Within DFT-PBEsol, the In_Pt defect in rhombohedral Ba4PtO6 (R-3c, No. 167) (1/4 substitution) is found to have a substitutional energy of -1.3 eV.
Within GAM, the Ca_Sb defect in tetragonal Cu3SbSe4 (I-42m, No. 121) (1/4 substitution) (remark: doubtful: it includes the strain energy of another functional's geometry) is found to have a substitutional energy of -1.2 eV.
The Ta_Nb defect in A15 triniobium germanide (Pm-3n, No. 223) (1/24 substitution) was studied in r2SCAN+rVV10, where its substitutional energy equals 0.2 eV.
Within DFT-HSE06, the Si_C defect in hexagonal Ti4AuZnC2 (P-6m2, No. 187) (1/8 substitution) (remark: doubtful: it includes the strain energy of another functional's geometry) is found to have a substitutional energy of 3.7 eV.